First-principles data

Compound; Space group; Functional; Remark; Result
trigonal NiCu3In2; P-3m1; LDA; without LO-TO splitting; top optical phonon 220 cm-1
hexagonal ScPt2In; P63/mmc; r²SCAN+D3(BJ)-ATM; -; volume 19 Å³/atom